Relaxed structures from a DFT study of the aqueous cleavage of the Al-Sb bond of AlCl2(H2O)-SbH2 (a cluster model of AlSb) by HCl; 3 further explicit waters, its parts already together

They can include metastable forms and fragments. Learned potentials proposed many of the starting structures.

The reactants' complex (1 Al, 3 Cl, 11 H, 4 O and 1 Sb atoms, singlet), relaxed in B3LYP-D4 in a continuum of water:
20
pbc="F F F"
O 1.412 -0.208 0.694
Al 0.242 0.138 2.083
Cl 1.304 -0.471 3.884
Cl -1.382 -1.313 1.773
Sb -0.377 2.716 2.011
Cl 1.933 1.874 -1.41
O -2.162 0.253 -1.011
O 1.064 -2.205 -1.027
O -0.037 -0.176 -2.318
H 1.629 0.538 0.048
H 1.334 -1.042 0.145
H -1.551 2.5 0.77
H -1.577 2.512 3.23
H 0.618 0.564 -2.081
H -2.142 1.168 -0.677
H -2.082 -0.293 -0.203
H 0.486 -2.943 -0.771
H 1.855 -2.609 -1.421
H 0.35 -1.019 -1.924
H -0.92 0.017 -1.795

The products' complex (1 Al, 3 Cl, 11 H, 4 O and 1 Sb atoms, singlet), relaxed in B3LYP-D4 in a continuum of water:
20
pbc="F F F"
O -0.823 1.498 -0.08
Al -0.707 2.564 1.36
Cl -1.231 1.397 3.092
Cl -2.086 4.203 1.111
Sb 1.526 -1.247 1.394
Cl 1.317 3.292 1.46
O -1.906 -0.809 -0.235
O 0.044 -1.594 -2.027
O 0.989 0.995 -1.813
H -1.321 0.598 -0.076
H -0.057 1.382 -0.754
H 0.025 -1.935 1.869
H 1.787 -2.512 0.254
H 2.358 -2.138 2.611
H -1.727 -1.298 0.585
H -1.281 -1.196 -0.895
H -0.175 -1.996 -2.883
H 0.648 -2.221 -1.594
H 0.754 0.05 -1.978
H 1.867 0.969 -1.4

An intermediate (1 Al, 3 Cl, 11 H, 4 O and 1 Sb atoms, singlet), relaxed in B3LYP-D4 in a continuum of water:
20
pbc="F F F"
O -0.02 -1.096 0.852
Al -0.448 -0.392 -0.916
Cl -1.604 -2.253 -1.39
Cl -1.137 0.753 -2.722
Sb -3.086 0.563 0.507
Cl 2.928 -1.876 0.767
O 1.244 -0.977 -1.579
O 2.39 1.191 1.249
O 0.272 1.238 -0.233
H -0.228 -0.542 1.624
H 0.911 -1.433 0.982
H -3.374 2.161 1.039
H -3.755 -0.166 1.9
H 1.267 -1.601 -2.326
H -4.527 0.459 -0.401
H 1.924 -1.296 -0.912
H 3.099 1.756 0.904
H 2.723 0.268 1.151
H 0.308 1.991 -0.845
H 1.112 1.25 0.348

The reactants' complex (1 Al, 3 Cl, 11 H, 4 O and 1 Sb atoms, singlet), relaxed in B3LYP-D4 in a continuum of water:
20
pbc="F F F"
O -1.083 -1.441 0.386
Al 0.143 -1.758 1.715
Cl -0.968 -1.417 3.55
Cl 0.648 -3.861 1.51
Sb 2.131 -0.038 1.349
Cl 1.978 3.197 -0.543
O -0.703 1.588 -1.821
O -2.255 0.858 0.349
O -0.089 -1.111 -1.972
H -1.597 -0.559 0.454
H -0.276 -0.145 -2.055
H 2.826 -0.127 2.911
H 3.259 -1.136 0.677
H 2.095 2.066 0.191
H -1.128 2.038 -2.569
H 0.056 2.15 -1.582
H -2.031 1.402 1.121
H -1.743 1.246 -0.401
H -0.704 -1.422 -0.563
H -0.56 -1.531 -2.708
